H bound to the Si vacancy in NbSi2 (niobium disilicide) (space group P6_222, No. 180) (H coordinated by 1 Si and 1 Nb) was studied in RPBE on rescaled r2SCAN geometries (remark: not checked against measurements), where its binding energy of interstitial H to the vacancy (positive if they attract, without zero-point energy) equals 0.83 eV and its binding energy of interstitial H to the vacancy (positive if they attract, with zero-point energy from r2SCAN) equals 0.84 eV.